We ran transition-state theory on optB88-vdW//r2SCAN+rVV10 on the reaction HfCl4 → HfCl3* + Cl* at a full inhibitor layer of acetone (bound by acetone → C3H5O* + ½ H2; 4.4 per nm²) on clean ruthenium (0001) surface (1.57 nm² cell, gas at 10 Pa) (remark: not checked against measurements; from a constrained structure, not a true saddle; the inhibitors move aside, over an unknown barrier; the top may be a constrained point on the way into the layer; with estimated vibrations) and found that its Arrhenius activation energy of the reaction from the adsorbed state (250 °C) is 0.29 eV, its log10 of the rate constant of the reaction from the adsorbed state in s⁻¹ (250 °C) is 10.3, its log10 of the reverse rate constant in s⁻¹ (250 °C) is 6.0 and its log10 of the forward rate per site in s⁻¹, ignoring the reverse reaction (250 °C) is 3.8.
We ran transition-state theory on optB88-vdW//r2SCAN+rVV10 on the reaction Y(MeCp)3 → C18H20Y* + H* (by C-H scission, on the surface's metal atoms; Y(MeCp)3 = tris(methylcyclopentadienyl)yttrium) on bare TiN(100) surface (1.16 nm² cell, gas at 10 Pa) (remark: r2SCAN+rVV10 missed its lab check on sticking probabilities) and found that its Arrhenius activation energy of the reaction from the adsorbed state (250 °C) is 0.94 eV, its log10 of the rate constant of the reaction from the adsorbed state in s⁻¹ (250 °C) is 4.0, its log10 of the reverse rate constant in s⁻¹ (250 °C) is 2.5 and its log10 of the reaction probability per collision (250 °C) is -3.5.
When the reaction [C7H5O2]* + Ru(tmm)(CO)3 → [C7H5O2]Ru(tmm)(CO)2* + CO (Ru(tmm)(CO)3 = tricarbonyl(trimethylenemethane)ruthenium) at a full inhibitor layer of benzoic acid (bound by PhCOOH + OH* → C7H5O2* + H2O; 3.4 per nm²) on amorphous SiO<sub>2</sub> with 4.1 OH per 100 Å² of surface (1.45 nm² cell, gas at 10 Pa) is calculated with transition-state theory on ωB97M-V//r2SCAN+rVV10 (remark: not checked against measurements; one patch of a glass that a learned potential made; the slab has a lower form; with estimated vibrations), the Arrhenius activation energy of the reaction from the adsorbed state (250 °C) is 1.82 eV, the log10 of the rate constant of the reaction from the adsorbed state in s⁻¹ (250 °C) is -5.6, the log10 of the reverse rate constant in s⁻¹ (250 °C) is 7.7 and the log10 of the reaction probability per collision (250 °C) is -17.5.
When the reaction HfCl4 → HfCl4* (between the inhibitors) at a full inhibitor layer of 3-hexyne (bound by hexyne → C6H9* + ½ H2; 3.2 per nm²), less one molecule per cell, on pristine cubic TaN(100), distorted (1.54 nm² cell, gas at 10 Pa) is calculated with transition-state theory on optB88-vdW//r2SCAN+rVV10 (remark: not checked against measurements; from a constrained structure, not a true saddle; its electronic state is in doubt; the ideal slab's distortion is peculiar to this cell; the top may be a constrained point on the way into the layer; with estimated vibrations), the Arrhenius activation energy of the reaction from the adsorbed state (250 °C) is 0.79 eV, the log10 of the rate constant of the reaction from the adsorbed state in s⁻¹ (250 °C) is 5.9, the log10 of the reverse rate constant in s⁻¹ (250 °C) is -12.0 and the log10 of the reaction probability per collision (250 °C) is -2.2.
We ran transition-state theory on HSE06-D3(BJ)//r2SCAN+rVV10 on the reaction [C4H10O3Si]H* + Hf(NMe2)4 → [C4H10O3Si]Hf(NMe2)3* + HNMe2 (Hf(NMe2)4 = tetrakis(dimethylamido)hafnium) at a full inhibitor layer of butyltrihydroxysilane (bound by Si(nBu)(OH)3 + OH* → SiC4H11O3* + H2O; 4.2 per nm²) on amorphous HfO<sub>2</sub> with 6.7 OH per 100 Å² of surface (1.19 nm² cell, gas at 10 Pa) (remark: not checked against measurements; one patch of a glass that a learned potential made; the reference layer relaxed to a lower form; with estimated vibrations) and found that its Arrhenius activation energy of the reaction from the adsorbed state (250 °C) is 0.37 eV, its log10 of the rate constant of the reaction from the adsorbed state in s⁻¹ (250 °C) is 5.8, its log10 of the reverse rate constant in s⁻¹ (250 °C) is 6.3 and its log10 of the reaction probability per collision (250 °C) is -7.3.
We ran transition-state theory on HSE06-D3(BJ)//r2SCAN+rVV10 on the reaction [C8H17O3P]H* + Hf(NMe2)4 → [C8H17O3P]Hf(NMe2)3* + HNMe2 (Hf(NMe2)4 = tetrakis(dimethylamido)hafnium) at a full inhibitor layer of octylphosphonic acid (bound by OctPO3H2 + NH2* → PC8H18O3* + NH3; 4.3 per nm²) on amorphous Si3N4 with 4.3 NH2 and 4.3 NH per nm² (1.16 nm² cell, gas at 10 Pa) (remark: not checked against measurements; from a constrained structure, not a true saddle; its edge-sharing tetrahedra may be unusually reactive; one patch of a glass that a learned potential made; the slab has a lower form; with estimated vibrations) and found that its Arrhenius activation energy of the reaction from the adsorbed state (250 °C) is 4.32 eV, its log10 of the rate constant of the reaction from the adsorbed state in s⁻¹ (250 °C) is -33.0 and its log10 of the reaction probability per collision (250 °C) is -47.5.
When the reaction Mo(cht)(CO)3 → Mo(cht)(CO)2* + CO* (Mo(cht)(CO)3 = tricarbonyl(cycloheptatriene)molybdenum) at a full inhibitor layer of butanal (bound by butanal → C4H7O* + ½ H2; 4.0 per nm²) on clean tungsten (110) surface (1.48 nm² cell, gas at 10 Pa) is calculated with transition-state theory on rev-vdW-DF2//r2SCAN+rVV10 (remark: not checked against measurements; from a constrained structure, not a true saddle; the inhibitors move aside, over an unknown barrier; with estimated vibrations), the Arrhenius activation energy of the reaction from the adsorbed state (250 °C) is 1.76 eV, the log10 of the rate constant of the reaction from the adsorbed state in s⁻¹ (250 °C) is -7.3, the log10 of the reverse rate constant in s⁻¹ (250 °C) is -1.5 and the log10 of the forward rate per site in s⁻¹, ignoring the reverse reaction (250 °C) is -17.9.
We ran transition-state theory on r2SCAN+rVV10 on the reaction Cu(dmap)2 → Cu(dmap)* + dmap* (Cu(dmap)2 = bis(1-dimethylamino-2-propoxo)copper) on clean copper (111) surface (1.48 nm² cell, gas at 10 Pa) (remark: this method missed its lab check on sticking probabilities; a higher saddle may lie on the way; a lower, reacted state exists) and found that its Arrhenius activation energy of the reaction from the adsorbed state (250 °C) is 0.49 eV, its log10 of the prefactor of the reaction from the adsorbed state in s⁻¹ (250 °C) is 12.9, its log10 of the rate constant of the reaction from the adsorbed state in s⁻¹ (250 °C) is 8.1, its log10 of the reverse rate constant in s⁻¹ (250 °C) is 4.4 and its log10 of the forward rate per site in s⁻¹, ignoring the reverse reaction (250 °C) is 4.1.